formula & space group & case & method & remark & result \\
\hline
O-site N dopant in amorphous InGaZnO (In/Ga/Zn = 1/1/2) & - & O site, original bond lengths 1.88 Å (Ga) and 2.02, 2.07, 2.08 Å (Zn) & HSE06 (relaxed in HSE06) & a learned potential made the glass; not checked against measurements, and a related check on crystals missed; the RPA puts such levels lower in energy; one site in one model; may include the glass's own relaxation; includes a lasting rearrangement of the glass & (+1/−1) CTL below the CBM 1.61 eV \\
gas-phase dissociative attachment (e + ZrCl(OH) → OH⁻ + ZrCl) & - & - & PBE0-D3(BJ)//ωB97X-D3(BJ) & not checked against measurements; a ground state's spin is unsure & thermochemical threshold at 0 K 3.93 eV \\
RhAl & Pm-3m & random distribution of rhodium vacancies, concentration 24% on the rhodium sublattice, 11.8 per 100 sites overall & PBEsol & - & density of states at the Fermi level 0.28 states/(eV atom) \\
formation of the neutral complex [Sr(C$_3$H$_2$O$_4$)(H$_2$O)$_6$] from [Sr(H$_2$O)$_9$]²⁺ and C$_3$H$_2$O$_4$²⁻ with release of 3 H$_2$O in aqueous solution & - & ligand, in any protonation state: malonate & LC-ωPBE-D3(BJ)/SMD//B3LYP-D4 with no outer waters & the same calculation in ωB97M-V/SMD missed its lab check; the method's mean absolute error on like measurements is 8.8 log units & log10 of the stability constant at 25 °C 7.2 \\
gas-phase dissociative electron attachment e⁻ + SiH3(CH2tBu) → SiH2(CH2tBu) + H⁻ & - & - & B2GP-PLYP-D3(BJ)//ωB97X-D3(BJ) & not checked against measurements & thermochemical threshold at 0 K 3.31 eV \\
diamond cubic Si & Fd-3m & V$_{Si}$-Zn$_{Si}$, spin-1/2 center with charge -1, near-Cs symmetry & HSE06 & - & net spin magnetization summed over all Si sites 1.00 electrons; net spin magnetization summed over all Zn sites 0.00 electrons \\
non-crystalline In-Zn oxide of metal composition In:Zn = 1:3 & - & O atom (bonded to 2 In and 2 Zn; 2.11 Å from the defect) at an O vacancy holding two H (charge +2; as one H on metal and a hydroxyl; the missing O was bonded to 3 In and 1 Zn; nearest metals Zn at 2.1 Å, In at 2.1 Å, In at 2.2 Å, In at 2.7 Å and Zn at 2.8 Å) & r²SCAN & such values missed their lab check; a learned potential made the glass & NQCC C_Q for ¹⁷O 2.55 MHz; electric field gradient asymmetry parameter 0.67 \\
bare Pt(111) & - & reaction [C6H7N]* + Ru(tmm)(CO)3 → [C6H7N]Ru(tmm)(CO)2* + CO (Ru(tmm)(CO)3 = tricarbonyl(trimethylenemethane)ruthenium) at a full inhibitor layer of aniline (bound by aniline → aniline*; 1.8 per nm²), 1.67 nm² cell & optB88-vdW//r2SCAN+rVV10 & not checked against measurements; the separated products may be too high & E(separated products) − E(separated reactants) 0.34 eV \\
neutral Ne atom interacting with a neutral Ti atom in vacuum & - & lowest potential curve found, separated-atom asymptote set to zero & scalar-relativistic PBE0 & not checked against measurements & two-body interaction energy at 2.6 Å separation 0.197 eV; two-body interaction energy at 2.8 Å separation 0.145 eV \\
InGaZnO4 & P2/m & F on O's site next to interstitial F, Ga and Zn ordered in rows, charge +1, spin 1/2, on the O site with 2 Ga and 2 Zn at a mean 1.99 Å, about C1 symmetry, nucleus: Zn with 5 O at 1.96 to 2.13 Å, 2.13 Å from the atom with the most spin & PBEsol on HSE06 geometries & the isotropic part lacks core polarization & ⁶⁷Zn isotropic hyperfine interaction A$_{iso}$ -16.0 MHz; axial hyperfine parameter b(⁶⁷Zn) (where A∥ = a + 2b) 2.27 MHz \\
cyclo[C(CCH3)CCHCHCH] adsorbed on Al/Ni-terminated NiAl(110) & - & - & RPBE//rev-vdW-DF2 & the same calculation in rev-vdW-DF2 missed its lab check & ΔE$_f$ [CH$_4$(g)/H$_2$(g) reference] 10.38 eV \\
dissociative attachment of a free electron to SiH$_2$FCl (gas phase, products SiH$_2$Cl⁻ and F) & - & - & CCSD(T)//ωB97X-D3(BJ) & not checked against measurements & thermochemical threshold at 0 K 4.78 eV \\